Calculated properties

[r2SCAN+rVV10] face-centered cubic aluminum(100)/tetragonal AgIn5Se8(001) stack, fit 2 (remark: this method failed a lab check: work of separation): work of separation = 0.605 J m⁻²
[r2SCAN+rVV10] bct indium(101)/hexagonal dihafnium sulfide (0001) stack: work of separation = 2.83 J m⁻², minimum interfacial distance = 3.10 Å, contact potential difference = -0.536 eV
[r2SCAN+rVV10] P63/mmc TiSe(10-10) on P21/c Ag2SiS3(001) (remark: this method failed a lab check: work of separation): work of separation = 0.673 J m⁻²
[r2SCAN+rVV10] CaCu5-type ThIr5(0001)/cubic iridium(111) stack: work of separation = 5.52 J m⁻², minimum interfacial distance = 2.62 Å, contact potential difference = -0.296 eV
[r2SCAN+rVV10] cubic cesium hexachloroplatinate (110)/cubic lead fluoride (110) stack, fit 2: work of separation = 0.162 J m⁻², minimum interfacial distance = 2.96 Å, dipole potential step across the interface = 0.182 eV
[r2SCAN+rVV10] monoclinic CaGa4O7(100)/monoclinic gallium oxide (100) stack: work of separation = 1.45 J m⁻², minimum interfacial distance = 1.92 Å, dipole potential step across the interface = 0.868 eV
[r2SCAN+rVV10] cubic iron(110)/tetragonal BaNb4O6(001) stack, fit 2: work of separation = 2.09 J m⁻², minimum interfacial distance = 2.08 Å, contact potential difference = 1.83 eV
[r2SCAN+rVV10] face-centered cubic aluminum(110)/orthorhombic perovskite neodymium gallate (001) stack (remark: this method failed a lab check: work of separation): work of separation = 1.87 J m⁻²